First-principles data

According to a search for surface states (r2SCAN), scheelite-type PbMoO₄ (face: (1 0 1)) has a calculated total in-gap energy width of surface states of 0.00 eV, a calculated extension of filled surface states into the gap from the valence band edge of 0.00 eV and a calculated extent of unoccupied surface states into the band gap of 0.00 eV.